Computed values

r²SCAN gives manganese monogermanide (P4/mmm) a ΔE_f of -0.03 eV per atom. r2SCAN+U gives MgMnF₆ (R3̄) (remark: the magnetic order is undecided) a magnetization of 0.37 T and a magnetic energy difference ΔE = E_other − E_FM (lowest-energy other order) of 0.0 meV per magnetic atom.